Relaxed structures from a DFT study of a Si vacancy near the interface of SiO2 on relaxed Si0.5Ge0.5(001)

They can include metastable forms and reference structures, such as a clean host or a free molecule. Learned potentials proposed many of the starting structures, and made any amorphous part.

A periodic cell (Ge47H4O72Si88, charge -2), relaxed in r2SCAN:
211
Lattice="11.1006 0 0 0 11.1006 0 0.0499 0.6202 30.3851" pbc="T T T"
O 10.457 5.518 0.096
O 10.944 0.381 0.33
O 5.38 9.196 0.419
O 3.54 10.987 0.432
Ge 1.692 7.35 0.499
Ge 6.67 1.17 0.55
Si 4.711 4.792 0.713
Si 0.962 1.48 0.823
Si 6.627 6.317 0.75
Si 9.923 10.293 0.837
Si 9.534 4.449 0.909
Si 5.866 8.318 1.734
Si 2.723 0.334 1.832
Ge 5.645 2.944 1.93
Si 2.863 5.752 1.873
Ge 0.1 8.583 1.943
Si 8.241 0.173 2.106
Ge 10.973 3.044 2.131
Si 8.212 5.658 2.324
Ge 4.255 7.181 3.234
Ge 4.14 1.61 3.297
Si 1.458 4.412 3.303
Si 1.542 9.902 3.304
Ge 9.728 7.19 3.373
Si 6.961 9.756 3.35
Ge 9.636 1.572 3.524
Si 6.961 4.176 3.563
Si 2.79 3.024 4.696
Ge 0.044 5.732 4.74
Si 2.869 8.533 4.695
Ge 5.45 11.164 4.723
Ge 0.152 0.17 4.776
Ge 5.528 5.688 4.758
Si 8.388 8.557 4.804
Si 8.319 2.908 4.963
Ge 6.983 7.114 6.126
Ge 1.464 7.154 6.11
Ge 1.756 1.452 6.187
Ge 6.885 1.466 6.194
Si 4.136 4.327 6.15
Si 9.771 4.323 6.162
Si 9.794 9.903 6.159
Si 3.905 9.991 6.192
Ge 0.161 2.9 7.497
Si 2.778 5.702 7.507
Si 8.354 5.685 7.545
Ge 5.487 8.613 7.483
Si 8.36 11.216 7.519
Ge 5.424 2.862 7.595
Ge 0.155 8.618 7.583
Ge 3.758 1.319 8.706
Si 1.77 10.04 8.766
Ge 9.768 1.529 8.876
Si 1.45 4.336 8.92
Si 6.969 4.269 8.859
Ge 4.157 7.113 8.886
Ge 9.731 7.147 8.865
Si 6.959 9.899 8.893
Si 8.377 2.943 10.245
Ge 5.582 5.674 10.244
Ge 0.148 11.201 10.214
Ge 5.483 11.3 10.19
Si 2.843 2.967 10.253
Ge 11.095 5.685 10.267
Si 2.79 8.522 10.276
Si 8.328 8.533 10.251
Ge 6.983 1.554 11.627
Si 4.156 4.337 11.646
Ge 1.451 7.063 11.649
Ge 6.976 7.108 11.644
Si 4.192 9.872 11.633
Si 9.728 9.891 11.583
Ge 1.463 1.605 11.663
Si 9.703 4.302 11.659
Ge 5.618 3.042 13.025
Si 8.323 5.67 13.009
Ge 11.079 8.482 12.959
Si 8.378 11.238 13.003
Si 2.854 11.26 12.999
Ge 0.041 2.996 13.091
Si 2.784 5.636 13.068
Ge 5.555 8.509 13.062
Si 1.399 9.883 14.244
Ge 4.266 1.582 14.397
Ge 9.703 1.572 14.439
Ge 9.717 7.01 14.388
Ge 4.08 7.092 14.445
Si 7.047 9.844 14.388
Si 1.463 4.311 14.549
Si 6.944 4.443 14.487
Si 2.629 8.521 15.708
Si 8.323 3.028 15.781
Si 8.396 8.465 15.758
Ge 0.088 11.217 15.751
Ge 5.725 11.24 15.788
Si 2.833 2.86 15.885
Ge 0.065 5.747 15.942
Ge 5.52 5.839 15.941
Ge 3.756 10.253 16.845
Si 10.202 9.409 16.94
Si 2.016 0.84 16.96
Si 7.137 1.56 17.137
Si 0.842 7.758 17.077
Si 4.228 4.26 17.227
Si 6.958 7.317 17.25
Ge 9.819 4.164 17.298
H 10.804 3.102 17.811
O 8.363 0.933 18.082
O 7.631 6.213 18.24
O 6.38 8.46 18.31
H 3.939 9.871 18.31
Si 5.501 2.635 18.389
O 3.289 5.064 18.374
O 9.807 9.843 18.497
O 1.834 0.736 18.635
O 1.064 7.654 18.738
O 4.338 1.555 18.83
Si 8.805 5.456 19.043
Si 8.916 10.999 19.186
O 0.879 5.184 19.533
Si 2.896 1.543 19.55
O 2.226 2.995 19.645
Si 2.364 4.575 19.607
O 9.835 6.599 19.599
O 6.168 3.111 19.8
Si 0.335 6.684 19.803
Si 6.557 9.092 19.785
O 7.6 10.32 19.858
O 9.847 0.667 20.297
O 5.115 9.62 20.344
O 8.114 4.774 20.361
Si 6.675 4.212 20.844
O 5.554 5.38 20.911
O 7.066 7.966 20.861
O 3.162 1.016 21.046
O 2.965 5 21.043
O 3.884 7.418 21.096
O 0.67 7.136 21.32
Si 4.18 5.899 21.564
Si 4.318 8.902 21.564
Si 10.409 11.396 21.773
O 3.02 9.724 22.041
O 9.918 9.878 22.003
O 0.909 11.405 22.045
Si 2.51 11.256 22.231
O 6.822 3.477 22.269
Si 6.835 7.95 22.464
O 5.416 8.701 22.766
O 9.741 1.27 22.869
Si 0.525 6.884 22.901
O 6.842 6.441 23.025
O 4.188 5.789 23.181
O 10.992 5.442 23.261
O 7.999 8.687 23.264
Si 9.537 9.099 23.352
O 1.946 7.045 23.64
O 10.6 7.929 23.558
O 3.049 0.647 23.677
Si 6.5 3.056 23.789
O 5.096 2.28 23.919
Si 9.217 1.966 24.224
O 9.715 3.475 24.2
O 7.605 1.981 24.27
Si 3.196 6.32 24.35
Si 10.076 4.99 24.518
Si 7.137 5.921 24.535
O 9.594 10.018 24.641
Si 3.999 1.422 24.741
O 6.536 4.419 24.682
O 8.739 5.878 24.695
O 2.742 5.059 25.234
O 3.932 7.404 25.287
O 3.076 2.482 25.526
O 9.758 1.266 25.578
O 6.505 6.983 25.589
O 4.687 11.538 25.842
O 10.891 5.1 25.898
Si 10.137 10.827 25.889
O 0.643 10.667 26.02
Si 3.152 3.902 26.276
Si 5.169 7.579 26.32
O 5.235 9.139 26.755
O 4.603 4.175 26.924
Si 4.493 10.542 27.128
O 9.457 10.238 27.231
O 2.897 10.317 27.303
Si 1.425 10.933 27.423
O 2.147 3.88 27.512
Si 10.617 5.067 27.488
O 4.943 6.686 27.645
O 1.353 1.412 27.689
O 9.11 5.574 27.807
O 10.804 3.548 28.06
Si 5.162 5.138 28.101
O 6.718 4.724 28.22
O 0.581 6.089 28.162
Si 1.171 2.884 28.307
O 5.023 11.146 28.544
Si 10.142 9.709 28.607
O 0.605 10.182 28.594
O 10.198 8.114 28.762
Si 7.979 5.409 28.958
Si 0.18 7.062 29.409
O 4.426 4.958 29.522
O 7.44 6.802 29.626
H 7.448 2.269 29.683
O 9.311 10.35 29.822
O 1.571 2.851 29.856
O 8.584 4.445 30.124
Si 5.067 11.277 30.2
H 2.748 8.974 30.322

A periodic cell (Ge47H4O72Si88, charge -1, net moment 1 μB), relaxed in r2SCAN:
211
Lattice="11.1006 0 0 0 11.1006 0 0.0499 0.6202 30.3851" pbc="T T T"
O 10.453 5.526 0.097
O 10.968 0.377 0.317
O 5.374 9.195 0.419
O 3.539 10.983 0.417
Ge 6.669 1.165 0.522
Ge 1.696 7.327 0.48
Si 4.712 4.793 0.701
Si 6.633 6.312 0.737
Si 0.971 1.488 0.809
Si 9.94 10.29 0.807
Si 9.533 4.451 0.9
Si 5.871 8.312 1.719
Si 2.729 0.335 1.813
Ge 5.658 2.946 1.903
Si 2.865 5.743 1.877
Ge 0.104 8.567 1.912
Si 8.254 0.174 2.062
Ge 10.976 3.047 2.121
Si 8.213 5.659 2.319
Ge 4.255 7.181 3.234
Ge 4.157 1.613 3.264
Si 1.462 4.395 3.312
Si 7.005 9.744 3.308
Si 1.534 9.895 3.27
Ge 9.741 7.183 3.361
Ge 9.611 1.584 3.488
Si 6.957 4.178 3.551
Ge 5.534 11.192 4.637
Ge 0.094 0.138 4.709
Si 2.804 2.987 4.697
Ge 0.059 5.739 4.742
Si 2.869 8.557 4.682
Ge 5.518 5.677 4.758
Si 8.393 8.542 4.794
Si 8.322 2.919 4.954
Ge 1.667 1.398 6.107
Ge 6.977 7.111 6.118
Ge 1.482 7.171 6.112
Si 9.778 9.9 6.15
Si 4.014 10.043 6.074
Ge 6.903 1.467 6.184
Si 4.126 4.308 6.156
Si 9.779 4.325 6.154
Ge 0.164 2.875 7.505
Si 2.779 5.7 7.506
Ge 5.484 8.64 7.481
Si 8.36 11.217 7.521
Ge 5.408 2.823 7.586
Si 8.354 5.684 7.551
Ge 0.159 8.639 7.572
Ge 3.798 1.258 8.802
Ge 9.745 1.541 8.887
Si 1.46 4.321 8.914
Si 6.946 4.262 8.863
Ge 4.149 7.132 8.873
Ge 9.744 7.15 8.877
Si 6.967 9.9 8.903
Si 1.651 10.073 8.912
Ge 5.568 5.686 10.243
Si 2.831 2.948 10.269
Si 8.364 2.959 10.256
Ge 11.109 5.676 10.27
Si 2.814 8.54 10.296
Si 8.327 8.526 10.259
Ge 0.073 11.246 10.306
Ge 5.528 11.288 10.252
Si 4.152 4.334 11.648
Si 9.693 9.88 11.628
Ge 1.454 1.62 11.707
Ge 6.998 1.571 11.663
Si 9.701 4.31 11.667
Ge 1.448 7.075 11.652
Ge 6.972 7.103 11.651
Si 4.206 9.876 11.669
Ge 5.613 3.053 13.041
Si 8.322 5.673 13.018
Ge 11.077 8.48 12.976
Si 8.368 11.243 13.042
Si 2.854 11.265 13.021
Ge 0.029 3.012 13.118
Si 2.783 5.641 13.07
Ge 5.558 8.499 13.084
Si 1.398 9.885 14.257
Ge 4.266 1.587 14.412
Ge 9.715 7.006 14.402
Si 7.039 9.843 14.412
Ge 9.701 1.577 14.464
Si 6.944 4.449 14.501
Ge 4.081 7.086 14.459
Si 1.46 4.324 14.563
Si 2.63 8.522 15.717
Si 8.321 3.035 15.798
Si 8.396 8.463 15.769
Ge 0.086 11.218 15.762
Ge 5.718 11.243 15.804
Si 2.832 2.867 15.892
Ge 0.061 5.749 15.959
Ge 5.519 5.838 15.957
Si 10.201 9.41 16.949
Ge 3.751 10.255 16.857
Si 2.013 0.847 16.967
Si 7.135 1.562 17.148
Si 0.843 7.761 17.085
Si 4.226 4.262 17.242
Ge 9.82 4.165 17.316
Si 6.957 7.318 17.262
H 10.808 3.099 17.812
O 8.367 0.928 18.073
O 7.63 6.207 18.24
O 6.381 8.463 18.314
H 3.936 9.872 18.32
Si 5.499 2.634 18.406
O 3.282 5.072 18.374
O 9.802 9.84 18.501
O 1.828 0.742 18.635
O 1.066 7.662 18.741
O 4.331 1.557 18.836
Si 8.805 5.463 19.057
Si 8.914 11.001 19.19
O 0.875 5.193 19.532
Si 2.887 1.549 19.558
O 2.22 3.002 19.637
Si 2.358 4.582 19.612
O 9.835 6.612 19.596
O 6.181 3.107 19.806
Si 0.334 6.694 19.81
Si 6.555 9.096 19.793
O 7.593 10.329 19.855
O 9.85 0.669 20.291
O 5.111 9.621 20.345
O 8.116 4.779 20.37
Si 6.678 4.213 20.853
O 5.551 5.374 20.906
O 7.071 7.971 20.864
O 2.963 5.003 21.044
O 3.148 1.02 21.05
O 3.889 7.418 21.098
O 0.67 7.149 21.322
Si 4.182 5.898 21.566
Si 4.318 8.903 21.569
Si 10.402 11.391 21.771
O 3.018 9.723 22.04
O 9.903 9.873 21.988
O 0.901 11.395 22.05
Si 2.502 11.252 22.235
O 6.825 3.478 22.276
Si 6.836 7.95 22.469
O 5.418 8.705 22.768
O 9.728 1.265 22.86
Si 0.532 6.895 22.905
O 6.837 6.438 23.021
O 4.192 5.784 23.181
O 11.001 5.452 23.259
O 8.003 8.676 23.274
Si 9.538 9.101 23.347
O 1.956 7.053 23.636
O 10.611 7.942 23.564
O 3.046 0.645 23.678
Si 6.501 3.055 23.795
O 5.093 2.284 23.918
Si 9.214 1.968 24.214
O 9.708 3.479 24.165
O 7.603 1.979 24.278
Si 3.199 6.32 24.347
Si 10.076 4.988 24.503
Si 7.141 5.919 24.53
O 9.599 10.04 24.623
Si 3.999 1.422 24.736
O 6.539 4.419 24.688
O 8.743 5.88 24.686
O 2.736 5.059 25.226
O 3.938 7.398 25.289
O 3.074 2.478 25.526
O 9.771 1.282 25.571
O 6.514 6.981 25.589
O 4.691 11.539 25.835
O 10.884 5.075 25.89
Si 10.146 10.841 25.872
O 0.652 10.678 26.012
Si 3.146 3.902 26.267
Si 5.178 7.578 26.315
O 5.247 9.138 26.748
O 4.595 4.18 26.921
Si 4.499 10.538 27.113
O 9.466 10.239 27.212
O 2.905 10.309 27.298
Si 1.434 10.928 27.415
O 2.14 3.881 27.503
Si 10.61 5.046 27.477
O 4.955 6.691 27.648
O 1.367 1.402 27.709
O 9.104 5.555 27.802
O 10.8 3.531 28.062
Si 5.154 5.141 28.095
O 6.705 4.711 28.236
O 0.571 6.071 28.155
Si 1.174 2.881 28.3
O 5.029 11.14 28.534
Si 10.149 9.703 28.582
O 0.614 10.165 28.581
O 10.196 8.107 28.752
Si 7.976 5.397 28.951
Si 0.173 7.051 29.39
O 4.41 4.971 29.518
O 7.448 6.796 29.621
H 7.444 2.272 29.659
O 9.321 10.35 29.8
O 1.577 2.87 29.853
O 8.583 4.44 30.125
Si 5.064 11.271 30.181
H 2.764 8.949 30.324

A periodic cell (Ge47H4O72Si88), relaxed in r2SCAN:
211
Lattice="11.1006 0 0 0 11.1006 0 0.0499 0.6202 30.3851" pbc="T T T"
H 2.688 8.348 0.028
O 10.427 5.555 0.161
O 10.95 0.365 0.361
Ge 1.665 7.33 0.531
O 5.391 9.195 0.457
O 3.538 10.96 0.474
Ge 6.64 1.163 0.564
Si 4.692 4.789 0.729
Si 0.966 1.476 0.813
Si 6.618 6.302 0.772
Si 9.923 10.278 0.842
Si 9.522 4.453 0.94
Si 2.709 0.322 1.848
Si 5.863 8.306 1.756
Si 2.853 5.752 1.915
Ge 5.616 2.935 1.953
Ge 0.081 8.569 1.982
Si 8.231 0.162 2.089
Ge 10.988 3.042 2.132
Si 8.19 5.648 2.361
Ge 4.122 1.585 3.332
Si 1.456 4.396 3.344
Ge 4.231 7.199 3.265
Si 1.531 9.894 3.331
Ge 9.696 7.18 3.422
Si 6.997 9.742 3.363
Ge 9.606 1.576 3.487
Si 6.923 4.175 3.587
Ge 0.043 0.118 4.731
Si 2.788 3.006 4.748
Si 2.856 8.54 4.742
Ge 5.534 11.172 4.69
Ge 0.032 5.732 4.761
Ge 5.503 5.7 4.778
Si 8.326 2.924 4.949
Si 8.356 8.529 4.882
Ge 1.422 1.57 6.116
Ge 1.467 7.134 6.145
Ge 6.946 1.455 6.179
Si 4.122 4.357 6.182
Si 9.722 4.362 6.177
Ge 6.916 7.092 6.226
Si 4.156 9.881 6.173
Si 9.784 9.882 6.22
Si 2.821 0.181 7.525
Ge 0.015 2.953 7.523
Ge 5.573 2.978 7.516
Si 2.733 5.681 7.575
Si 8.357 5.716 7.559
Si 8.343 11.184 7.563
Ge 5.428 8.5 7.678
Ge 0.164 8.555 7.656
Ge 9.705 1.536 8.898
Ge 4.174 1.587 8.917
Si 1.392 4.292 8.923
Si 6.991 4.334 8.903
Ge 9.74 7.112 8.936
Si 6.96 9.861 8.943
Si 1.634 9.949 9.055
Ge 3.881 7.102 9.153
Si 2.801 2.979 10.296
Si 8.366 2.962 10.301
Ge 11.113 5.646 10.321
Ge 5.531 5.679 10.312
Si 8.333 8.511 10.287
Ge 0.075 11.26 10.336
Ge 5.594 11.279 10.315
Ge 1.7 7.031 11.381
Si 4.017 9.918 11.438
Si 9.735 9.846 11.629
Ge 1.452 1.623 11.734
Ge 7.051 1.569 11.711
Si 4.18 4.286 11.703
Si 9.688 4.303 11.7
Ge 6.949 7.114 11.674
Ge 0.157 8.441 12.821
Si 2.773 5.611 13.046
Si 8.321 5.683 13.028
Ge 5.421 8.534 12.951
Si 2.876 11.266 12.995
Ge 0.021 3.013 13.134
Ge 5.649 3.019 13.082
Si 8.403 11.202 13.053
Si 1.438 9.867 14.22
Ge 9.81 7.006 14.314
Si 6.99 9.819 14.343
Ge 4.291 1.564 14.429
Ge 4.064 7.077 14.414
Ge 9.716 1.552 14.473
Si 6.964 4.452 14.523
Si 1.465 4.306 14.566
Si 8.413 8.442 15.67
Si 2.633 8.501 15.704
Ge 0.109 11.185 15.736
Si 8.338 3.018 15.803
Ge 5.734 11.209 15.805
Si 2.838 2.848 15.889
Ge 0.067 5.737 15.946
Ge 5.513 5.849 15.934
Si 10.187 9.396 16.913
Ge 3.767 10.22 16.852
Si 2.03 0.816 16.96
Si 7.143 1.546 17.149
Si 0.835 7.749 17.076
Si 4.228 4.263 17.231
Si 6.992 7.305 17.217
Ge 9.838 4.147 17.315
H 10.844 3.087 17.786
O 8.367 0.924 18.084
O 7.656 6.179 18.182
O 6.454 8.464 18.269
H 3.953 9.835 18.312
Si 5.5 2.629 18.395
O 3.282 5.063 18.362
O 9.784 9.827 18.459
O 1.837 0.716 18.623
O 1.053 7.657 18.729
O 4.326 1.552 18.802
Si 8.81 5.449 19.044
Si 8.922 10.985 19.19
Si 2.889 1.539 19.545
O 0.877 5.189 19.518
O 2.21 2.988 19.601
Si 2.357 4.569 19.602
O 9.833 6.6 19.583
O 6.173 3.095 19.798
Si 0.332 6.685 19.807
Si 6.582 9.067 19.77
O 7.611 10.307 19.863
O 9.871 0.642 20.284
O 8.105 4.771 20.347
O 5.124 9.574 20.298
Si 6.672 4.201 20.849
O 7.083 7.93 20.835
O 5.547 5.362 20.901
O 3.168 1.028 21.039
O 2.964 4.973 21.036
O 3.873 7.396 21.081
O 0.662 7.13 21.322
Si 4.326 8.88 21.536
Si 4.175 5.881 21.561
Si 10.426 11.388 21.773
O 3.042 9.723 22.006
O 9.924 9.876 22.01
O 0.927 11.393 22.033
Si 2.527 11.249 22.223
O 6.828 3.466 22.269
Si 6.846 7.923 22.443
O 5.428 8.68 22.731
O 9.765 1.275 22.86
Si 0.532 6.885 22.91
O 6.846 6.418 23.017
O 4.189 5.775 23.177
O 8.008 8.66 23.24
O 11.005 5.443 23.279
Si 9.537 9.09 23.354
O 1.96 7.046 23.634
O 10.614 7.934 23.568
O 3.066 0.629 23.672
Si 6.513 3.04 23.791
O 5.114 2.258 23.926
Si 9.238 1.96 24.22
O 9.736 3.47 24.215
O 7.626 1.972 24.266
Si 3.203 6.314 24.347
Si 10.084 4.988 24.529
Si 7.142 5.907 24.531
Si 4.008 1.407 24.739
O 6.542 4.404 24.685
O 8.742 5.87 24.7
O 9.565 10.002 24.652
O 2.748 5.055 25.237
O 3.94 7.393 25.291
O 3.084 2.471 25.522
O 9.779 1.255 25.575
O 6.51 6.966 25.59
O 10.883 5.104 25.923
Si 10.131 10.812 25.887
O 4.679 11.527 25.857
O 0.636 10.627 26.029
Si 3.149 3.891 26.271
Si 5.178 7.566 26.32
O 5.243 9.125 26.768
O 4.588 4.162 26.953
Si 4.489 10.521 27.129
O 9.453 10.24 27.244
O 2.896 10.287 27.321
Si 1.423 10.903 27.423
O 2.129 3.863 27.5
Si 10.604 5.039 27.506
O 1.353 1.382 27.695
O 4.955 6.68 27.657
O 9.099 5.548 27.844
O 10.791 3.516 28.073
Si 5.145 5.134 28.116
O 0.565 6.043 28.222
Si 1.165 2.859 28.291
O 6.694 4.701 28.283
Si 10.142 9.697 28.604
O 0.606 10.163 28.61
O 5.008 11.122 28.564
O 10.191 8.1 28.769
Si 7.967 5.39 28.986
Si 0.154 7.048 29.428
O 4.397 4.979 29.547
H 7.427 2.301 29.723
O 7.437 6.788 29.664
O 1.572 2.831 29.849
O 9.319 10.323 29.84
O 8.577 4.438 30.168
Si 5.053 11.259 30.205

A periodic cell (Ge47H4O72Si88), relaxed in r2SCAN:
211
Lattice="11.1006 0 0 0 11.1006 0 0.0499 0.6202 30.3851" pbc="T T T"
O 10.458 5.536 0.104
O 10.976 0.388 0.319
O 5.372 9.203 0.429
O 3.541 10.991 0.413
Ge 6.671 1.165 0.512
Ge 1.699 7.333 0.461
Si 4.709 4.794 0.691
Si 6.634 6.311 0.727
Si 0.975 1.502 0.808
Si 9.949 10.299 0.797
Si 9.533 4.459 0.892
Si 5.881 8.31 1.712
Si 2.733 0.342 1.805
Ge 5.661 2.948 1.891
Si 2.865 5.753 1.866
Ge 0.114 8.574 1.899
Si 8.259 0.179 2.051
Ge 10.971 3.06 2.121
Si 8.213 5.665 2.317
Ge 4.262 7.178 3.229
Ge 4.161 1.617 3.255
Si 1.461 4.409 3.301
Ge 9.75 7.191 3.346
Si 7.027 9.739 3.295
Si 1.541 9.901 3.261
Ge 9.604 1.596 3.479
Si 6.956 4.179 3.539
Ge 5.553 11.189 4.607
Ge 0.089 0.146 4.687
Si 2.798 2.994 4.678
Ge 0.06 5.753 4.739
Si 2.88 8.563 4.672
Ge 5.521 5.67 4.756
Si 8.409 8.541 4.791
Si 8.316 2.93 4.952
Ge 1.635 1.429 6.082
Si 4.112 4.3 6.148
Si 9.773 4.339 6.145
Ge 6.991 7.104 6.103
Ge 1.502 7.179 6.108
Si 9.793 9.914 6.143
Si 4.064 10.028 6.053
Ge 6.909 1.449 6.168
Ge 0.148 2.887 7.493
Si 2.782 5.699 7.509
Si 8.361 5.691 7.547
Ge 5.504 8.623 7.469
Si 8.367 11.215 7.521
Ge 5.376 2.774 7.552
Ge 0.221 8.695 7.556
Ge 3.79 1.215 8.926
Ge 9.742 1.548 8.883
Si 6.927 4.245 8.864
Si 1.446 4.323 8.904
Ge 4.157 7.131 8.868
Ge 9.779 7.176 8.88
Si 6.981 9.881 8.892
Si 1.716 10.159 8.993
Ge 5.564 5.679 10.243
Si 2.769 2.941 10.296
Si 8.359 2.957 10.253
Ge 11.113 5.68 10.273
Si 2.849 8.543 10.313
Si 8.336 8.522 10.26
Ge 5.55 11.225 10.288
Ge 0.062 11.276 10.334
Si 4.156 4.318 11.641
Ge 1.446 7.084 11.65
Si 9.694 9.87 11.634
Ge 6.995 1.579 11.664
Si 9.696 4.313 11.666
Ge 6.979 7.094 11.65
Si 4.216 9.855 11.715
Ge 1.43 1.621 11.759
Ge 5.608 3.046 13.049
Si 8.323 5.67 13.023
Ge 11.077 8.477 12.986
Si 8.365 11.238 13.041
Si 2.857 11.262 13.041
Ge 11.11 3.025 13.143
Si 2.781 5.636 13.061
Ge 5.573 8.479 13.108
Si 1.397 9.879 14.265
Ge 4.268 1.583 14.424
Ge 9.716 7 14.408
Si 7.048 9.836 14.421
Ge 9.687 1.577 14.474
Si 6.944 4.446 14.503
Ge 4.086 7.066 14.464
Si 1.456 4.331 14.569
Si 2.631 8.511 15.717
Si 8.315 3.035 15.808
Si 8.401 8.458 15.776
Ge 0.08 11.212 15.763
Ge 5.721 11.24 15.81
Si 2.832 2.868 15.893
Ge 0.059 5.748 15.97
Ge 5.522 5.826 15.965
Ge 3.754 10.246 16.854
Si 2.009 0.845 16.963
Si 10.202 9.406 16.958
Si 0.846 7.759 17.093
Si 7.135 1.559 17.158
Ge 9.821 4.158 17.325
Si 4.227 4.255 17.25
Si 6.959 7.313 17.268
H 10.812 3.086 17.799
O 8.375 0.922 18.063
O 7.636 6.195 18.23
O 6.382 8.457 18.312
H 3.941 9.862 18.315
Si 5.496 2.625 18.417
O 3.282 5.076 18.365
O 9.801 9.837 18.504
O 1.831 0.734 18.626
O 1.068 7.658 18.743
O 4.331 1.542 18.829
Si 8.805 5.459 19.065
Si 8.912 10.999 19.194
O 0.875 5.189 19.52
Si 2.886 1.543 19.556
O 2.224 2.999 19.608
Si 2.359 4.58 19.606
O 9.837 6.609 19.591
O 6.175 3.108 19.811
Si 0.336 6.688 19.814
Si 6.55 9.094 19.794
O 7.583 10.332 19.843
O 9.846 0.671 20.289
O 5.102 9.615 20.335
O 8.112 4.776 20.371
Si 6.671 4.215 20.861
O 5.55 5.381 20.902
O 7.071 7.974 20.864
O 3.142 1.024 21.049
O 2.966 4.993 21.037
O 3.876 7.415 21.088
O 0.675 7.137 21.322
Si 4.177 5.899 21.563
Si 4.307 8.899 21.563
Si 10.397 11.392 21.773
O 3.011 9.725 22.031
O 9.9 9.872 21.983
O 0.896 11.399 22.046
Si 2.496 11.253 22.235
O 6.816 3.479 22.279
Si 6.833 7.955 22.47
O 5.408 8.7 22.761
O 9.72 1.264 22.859
Si 0.527 6.888 22.908
O 6.842 6.442 23.022
O 4.187 5.789 23.177
O 11.001 5.443 23.26
O 7.991 8.695 23.275
Si 9.532 9.102 23.343
O 1.949 7.056 23.64
O 10.594 7.931 23.55
O 3.042 0.645 23.675
Si 6.492 3.057 23.8
O 5.08 2.297 23.924
Si 9.2 1.968 24.211
O 9.682 3.482 24.158
O 7.589 1.971 24.276
Si 3.195 6.321 24.346
Si 10.07 4.984 24.501
Si 7.144 5.923 24.532
O 9.617 10.037 24.62
Si 3.99 1.424 24.736
O 6.542 4.422 24.69
O 8.745 5.888 24.693
O 2.735 5.056 25.222
O 3.935 7.397 25.29
O 3.06 2.47 25.534
O 9.762 1.285 25.568
O 6.513 6.982 25.59
O 4.685 11.539 25.833
O 10.882 5.056 25.888
Si 10.149 10.848 25.869
O 0.655 10.699 26.019
Si 3.14 3.9 26.263
Si 5.176 7.578 26.313
O 5.244 9.137 26.75
O 4.59 4.174 26.92
Si 4.497 10.537 27.108
O 9.466 10.243 27.208
O 2.905 10.31 27.309
Si 1.436 10.933 27.423
O 2.137 3.889 27.504
Si 10.607 5.04 27.472
O 4.954 6.69 27.648
O 1.377 1.404 27.74
O 9.102 5.552 27.799
O 10.799 3.532 28.075
Si 5.148 5.139 28.088
O 6.698 4.706 28.243
O 0.564 6.072 28.15
Si 1.177 2.889 28.307
O 5.033 11.139 28.532
Si 10.146 9.706 28.575
O 0.613 10.162 28.584
O 10.186 8.111 28.756
Si 7.972 5.396 28.944
Si 0.166 7.054 29.38
O 4.403 4.972 29.516
O 7.45 6.797 29.618
H 7.453 2.28 29.658
O 9.324 10.357 29.799
O 1.581 2.896 29.864
O 8.581 4.445 30.127
Si 5.064 11.273 30.172
H 2.773 8.956 30.318
